DFT results

formula & symmetry & case & functional & work function [eV] \\
\hline
Pt$_{3}$In$_{7}$ intermetallic & Im$\bar{3}$m, no. 229 & (100) surface plane, terminated by PtIn$_{2}$ (out of PtIn$_{4}$), with Pt$_{4}$In$_{4}$ beneath & r2SCAN & 4.1 \\
YZnAl intermetallic & P6$_{3}$/mmc, no. 194 & (10$\bar{1}$2) surface plane, ZnAl-terminated, with 2 Y beneath & r2SCAN & 3.5 \\
YZn$_{5}$ intermetallic & P6/mmm, no. 191 & (10$\bar{1}$0) surface plane, terminated by half a layer of Zn, with 2 Zn beneath & r2SCAN & 4.4 \\
Ni2ZrAl & Fm-3m & (110) surface, ending in Ni2ZrAl over Ni2ZrAl & r2SCAN & 3.9 \\
Sc2Co12P7 & P-6 & (10-10) surface, ending in Co over P, Co and Co & r2SCAN & 4.8 \\
antiperovskite Mn$_{3}$NPt & Pm$\bar{3}$m, no. 221 & (111) surface plane, terminated by half a layer of N, with Mn$_{3}$Pt beneath & r2SCAN & 4.8 \\
strontium nickel silicide SrNi$_{2}$Si$_{2}$ & Cmcm, no. 63 & (112) surface plane, Si-terminated, with Sr beneath & r2SCAN & 4.0 \\
tantalum niobium antimonide TaNb$_{5}$Sb$_{2}$ & P$\bar{4}$m2, no. 115 & (101) surface plane, terminated by 2 Nb, with 2 Nb and TaNb beneath & r2SCAN & 3.5 \\
lanthanum cobalt germanide LaCo$_{2}$Ge$_{2}$ & I4/mmm, no. 139 & (101) surface plane, Ge-terminated, with Co beneath & r2SCAN & 4.7 \\
titanium niobium oxide TiNbO$_{4}$ & Cm, no. 8 & (001) surface plane, terminated by half a layer of Nb, with TiO beneath & r2SCAN & 3.9 \\
WCo3 & P-6m2 & (10-10) surface, ending in 2 Co over WCo & r2SCAN & 5.0 \\
Y$_{4}$RhPd$_{3}$ intermetallic & Pmm2, no. 25 & (011) surface plane, terminated by half a layer of Y, with Y, Pd and Rh beneath & r2SCAN & 3.2 \\
Ca3Pt7Al2 & R-3m & (0001) surface, ending in Pt over Ca & r2SCAN & 3.9 \\
Dy$_{2}$Au$_{2}$In intermetallic & P4/mbm, no. 127 & (100) surface plane, terminated by half a layer of In, with Au beneath & r2SCAN & 4.2 \\
hafnium titanium phosphide HfTiP & P$\bar{6}$2m, no. 189 & (10$\bar{1}$0) surface plane, Hf-terminated, with P beneath & r2SCAN & 3.9 \\
palladium indium arsenide Pd$_{5}$InAs & P4/mmm, no. 123 & (100) surface plane, terminated by half a layer of Pd$_{2}$In, with Pd$_{3}$As beneath & r2SCAN & 4.5 \\